Simulation summary

formula  case  method  remark  result
Si$_{4}$O$_{5}$N$_{2}$-on-silicon system with (001) substrate orientation  Si atom (bonded to 4 Si at 2.34 to 2.58 Å; 0.7 Å from the defect's centre; 4.5 Å into the Si from the interface) at a Si vacancy (charge -1; spin moment 1 μB; 5.1 Å into the Si from the interface) in a stack  PBEsol ΔSCF on HSE06 geometries  atoms' shifts narrowly missed their lab check; one small model of the interface; atoms move off their sites; the defect has rebonded away from its first site; includes a move of the unpaired electrons, which photoemission may not show; the frozen core made Si's shifts 12% too large in test molecules  final-state (screening) part of the Si 2p shift (relative to the same atom without the defect) -0.33 eV
SiO$_{2}$/4H-SiC stack with (0001) and (000-1) interfaces (model 3)  Si atom (bonded to 3 O at 1.66 to 1.76 Å and 2 C at 2.02 to 2.12 Å; bonded to the added C; 1.2 Å into the amorphous SiO2 from the interface at the C face (000-1) of 4H-SiC) at interstitial C (charge 0; 0.4 Å into the amorphous SiO2 from the interface at the C face (000-1) of 4H-SiC) in a stack  PBEsol ΔSCF on HSE06 geometries  atoms' shifts narrowly missed their lab check; one small model of the interface; a lower structure may be missing; the frozen core made Si's shifts 12% too large in test molecules; includes this model's interface dipole  final-state (screening) part of the Si 2p shift (relative to the mean line inside the 4H-SiC without the defect) 0.60 eV